| Crystal | Symmetry | Case | Theory | Remark | Result |
|---|---|---|---|---|---|
| α-Al2O3 | R-3c, No. 167 | C incorporated on the O sublattice paired with H at an interstitial site, charge -1, atom: Al with 5 O at 1.87 to 2.09 Å and 1 C at 1.88 Å, 1.9 Å from the defect | PBEsol ΔSCF on r²SCAN geometries | such values missed their lab check, which had only other elements | core-level Al 2p binding-energy shift (relative to the perfect crystal) -1.50 eV |
| commensurately strained Al0.25Ga0.75N on (0001) GaN | - | Al atom (bonded to 1 H at 1.77 Å and 4 N at 1.92 to 2.00 Å; bonded to the added H; 4.2 Å into the Al0.25Ga0.75N from the interface at the Ga face (0001) of GaN) at interstitial H (charge -1; 4.8 Å into the Al0.25Ga0.75N from the interface at the Ga face (0001) of GaN) in a stack | HSE06 ΔSCF | atoms' shifts narrowly missed their lab check; one small model of the interface; the alloy is an ordered stand-in; the frozen core made Al's shifts 12% off in test molecules | core-level Al 2p binding-energy shift (relative to the same atom without the defect) -0.63 eV |